Formula & Symmetry & System & Theory & Remark & Result \\
\hline
Tl₂Al₄Ga₃Hf₃ & F222 & - & r²SCAN & - & crystallographic density D_x 9.555 g/cc; mean nearest-neighbor separation 2.752 Å; cell parameter a 5.587 Å; b-axis lattice constant 9.343 Å; unit-cell parameter c 16.80 Å; mean interatomic distance between aluminum and its 12 nearest neighbouring atoms 2.967 Å \\
RhCdF₆ & R3̄ & - & Hartree-Fock & - & calculated HOMO-LUMO gap 13.91 eV \\
MoFeRhNi & I-4m2 & - & SCAN+rVV10 & - & calculated energy gap 0.00 eV \\
YLa₂Mg & P4mm & - & GGA-PBEsol & - & wavenumber of the lowest-lying optical phonon at the Brillouin zone centre (negative if imaginary) 66.37 cm^-1 \\
Be₄LiNa₃Sb₄ & I4mm & - & GGA-PBEsol & - & formation energy from the elements -0.16 eV atom⁻¹ \\
FeTi₃ & Cmcm & V_Ti⁰ defect (14-fold site), 24-atom cell, Fe-rich & PET-OMat-S (machine-learned potential) & - & defect formation energy 2.09 eV \\
BiCa₂SbO₆ & R3 & Pb_Bi defect, 1 in 4 & r2SCAN+rVV10 & - & total spin magnetic moment of the cell 1 μ_B; highest spin moment of any atom 0.169 μ_B \\
Ni3Ag7Cu2Sn4 & Pm & Au substituting for Cu (next to 4 Ag, 4 Ni and 4 Sn), 1 in 4 & WC & - & density of states within about 0.4 eV of the Fermi energy 0.444 states/eV per atom \\
Cu₂AgMg₃ & P4/mmm & V_Cu⁰ defect, 24-atom cell & HSE & - & density of states within about 0.4 eV of the Fermi energy 0.277 states/eV per atom \\
Nb₂AlScO₈ & Cm & Al_Nb⁰ defect (5-fold site), 36-atom cell & MS-B86bl & - & total spin magnetic moment of the cell 2 μ_B; highest spin moment of any atom 0.684 μ_B \\
InNiPtHf(1 1 0) surface & F4̄3m & 9.0 Å film & r²SCAN & - & mean nearest-neighbor separation 2.655 Å; slab thickness between the outermost nuclei 7.241 Å; shortest interatomic distance d_min 2.591 Å \\
V₂HfO₆(1 1 0) surface & C2/m & 9.7 Å film & r²SCAN & - & conduction band minimum below the vacuum level 4.39 eV \\
In₄Au₃Sb₂ & Immm & - & r²SCAN & - & calculated energy gap 0.00 eV \\
AgCuAl2S4 & I-42m & (100) surface, 5.3 Å film & r²SCAN & - & E_vac − E_VBM 6.02 eV \\
ordered Hf₀.₅Zr₀.₅Al₂ & F4̄3m & Nb_Zr defect, 1 in 4 & DFT-LDA & doubtful: it includes the strain energy of another functional's geometry & ΔE_sub 0.84 eV \\
SnGeS2Se2 & P21/m & sheet, 3 layers & HSE & doubtful & conduction band minimum below the vacuum level 5.59 eV \\
Tl5Br3I2 & C2/m & neutral Tl vacancy (next to 4 Br, 2 I and 1 Tl), 30-atom cell, from the pure elements & MACE-MPA-0 (machine-learned potential) & - & defect formation energy 1.55 eV \\
Al₃Ni₂V & P4/mmm & Nᵢ⁰ defect, 24-atom cell, from the pure elements & LAK & doubtful: it includes the strain energy of another functional's geometry & defect formation energy -1.16 eV \\
AlCl₃ & R3̄ & - & DFT-LDA & - & maximum zone-centre phonon frequency ω_max of the modelled cell 457.1 cm^-1 \\
SrIn2O4 & Fd-3m & - & r²SCAN & - & polycrystalline P-wave velocity 5.346 km/s; isotropic aggregate V_S 2.275 km/s; Debye temperature from elastic constants 309.3 K \\
Ni3Sb & I4/mmm & - & DFT-LDA & - & density of states within about 0.4 eV of the Fermi energy 0.837 states/eV per atom \\
VTaSi & Pnma & - & r2SCAN+SOC & - & density of states within about 0.4 eV of the Fermi energy 0.398 states/eV per atom \\
HfCaO₃ & Imma & V_O⁰ defect (3-fold site), 30-atom cell, from the pure elements & HSE & doubtful: it includes the strain energy of another functional's geometry & defect formation energy 6.95 eV \\
Al₄CuPt₃Ca₂ & P4̄m2 & V_Al⁰ defect (site 1 of 3), 30-atom cell & r²SCAN & - & average nearest-neighbor outward relaxation at the defect site -0.007 Å; largest displacement magnitude among host-lattice atoms 0.106 Å \\
Ba2ZrRuO6 & I4/mmm & - & DFT-LDA & - & density of states within about 0.4 eV of the Fermi energy 0.343 states/eV per atom; spin polarization near E_F -38.27 %; highest spin moment of any atom 1.289 μ_B \\
WLiRbO₄ & I4̄ & - & HSE & - & cell parameter a 5.794 Å; unit-cell parameter c 8.019 Å; crystallographic density D_x 4.198 g/cc; mean nearest-neighbor separation 1.967 Å; shortest interatomic distance d_min 1.771 Å \\
Ni₃Pt₂Fe₂ & I4/mmm & - & BEEF-vdW & - & calculated energy gap 0.00 eV \\
Gd₂O₂Te(1 0 1) surface & I4/mmm & 11.2 Å film & HSE & - & net magnetic moment μ 2.80 μB/atom \\
Ti₄BN₂ & Cmcm & C_N defect, 1 in 12 & HSE & - & density of states within about 0.4 eV of the Fermi energy 0.310 states/eV per atom \\
Pt₂La₃Ca(1 1 0) surface & Pmc2₁ & 13.0 Å film & r²SCAN & - & vacuum work function 2.64 eV \\
Hf3Cu4Si2 & P-62m & neutral Cu vacancy (9-fold site), 27-atom cell, from the pure elements & GGA-PBEsol & - & defect formation energy 1.02 eV \\
D019 Co₃Mo & P6₃/mmc & Zn_Co defect, 1 in 18 & HSE12s & - & density of states within about 0.4 eV of the Fermi energy 0.409 states/eV per atom; spin polarization near E_F -0.03 %; total spin magnetic moment of the cell 36.28 μ_B; highest spin moment of any atom 2.302 μ_B \\